formula & space group & case & functional & result \\
\hline
intermetallic Mg2Y3In & P-3m1 & point defect Cd_In, 16.7% Cd substitution & PBEsol & D(E) averaged from about 0.4 eV below to about 0.4 eV above EF 0.892 states/eV per atom \\
dimanganese nitride (Mn2N) & P-31m & point defect C_N (site 1 of 2), on 1 of 9 sublattice sites & r²SCAN & D(E) averaged from about 0.4 eV below to about 0.4 eV above EF 0.501 states/eV per atom; spin polarization P close to the Fermi level -6.77 %; net spin magnetization integrated over the cell 45.38 μB; largest local spin magnetic moment μ_spin 2.540 μB \\
intermetallic CoCu2 & I4/mmm & - & r²SCAN & D(E) averaged from about 0.4 eV below to about 0.4 eV above EF 0.664 states/eV per atom; spin polarization P close to the Fermi level -58.33 %; largest local spin magnetic moment μ_spin 1.894 μB \\
hafnium zirconium titanium nitride (HfZr2TiN4) & P4mm & - & mBEEF & D(E) averaged from about 0.4 eV below to about 0.4 eV above EF 0.369 states/eV per atom \\